Computed values

Compound & Symmetry & Functional & Result \\
\hline
RbUO₃Cl & P2₁/m, monoclinic & r²SCAN & crystal density 5.30 g/cm3; energy above the convex hull of competing phases -18 meV per atom; cohesive energy per atom 5.60 eV/atom \\
scheelite-type CaZnF₄ & - & r²SCAN & crystal density 3.97 g/cm3; energy above the convex hull of competing phases 13 meV per atom; cohesive energy per atom 4.58 eV/atom \\
SrSbI & P4/nmm, tetragonal & r2SCAN+rVV10 & crystal density 5.54 g/cm3; energy above the convex hull of competing phases 10 meV per atom; cohesive energy per atom 3.48 eV/atom; density of states at the Fermi level 0.17 per eV per atom \\
K4HgP2 & R-3m & r2SCAN+rVV10 & crystal density 2.84 g/cm3; energy above the convex hull of competing phases -52 meV per atom; cohesive energy per atom 2.13 eV/atom \\
CuTaO₃ & R-3c, rhombohedral & r2SCAN+rVV10 & crystal density 8.90 g/cm3; energy above the convex hull of competing phases 74 meV per atom; cohesive energy per atom 6.48 eV/atom \\
ScGaO₃ & R3c, rhombohedral & r²SCAN & crystal density 5.10 g/cm3; energy above the convex hull of competing phases 57 meV per atom; cohesive energy per atom 5.99 eV/atom \\
NaCuO & I4/mmm, tetragonal & r²SCAN & crystal density 3.81 g/cm3; energy above the convex hull of competing phases -50 meV per atom; cohesive energy per atom 3.71 eV/atom \\
KLiZnSe₂ & I-4m2, tetragonal & r²SCAN & crystal density 3.85 g/cm3; energy above the convex hull of competing phases -29 meV per atom; cohesive energy per atom 3.04 eV/atom \\